* one added water molecule (whole or as two hydroxyls) in amorphous Ga-Zn oxide (Ga:Zn = 2:1), at a site beside a void where it rests at charge 0 as a whole molecule, with O bonded to Zn at 2.05 Å: hybrid DFT (HSE06) (remark: a learned potential made the glass; not checked against measurements, and a related check on crystals missed; one site in one model) energy difference ΔE (two hydroxyls minus intact molecule) 0.22 eV
* water molecule added to amorphous gallium–zinc oxide (Ga:Zn = 1:2), either intact or as two hydroxyl groups, at a site beside a void where it rests at charge 0 as two hydroxyls, with O bonded to Ga at 1.86 Å, Ga at 1.88 Å, and O bonded to Zn at 2.01 Å, Zn at 2.06 Å, Zn at 2.07 Å: HSE06 (relaxed in HSE06) (remark: a learned potential made the glass; not checked against measurements, and a related check on crystals missed; one site in one model; includes a lasting rearrangement of the glass) energy difference ΔE (two hydroxyls minus intact molecule) -0.22 eV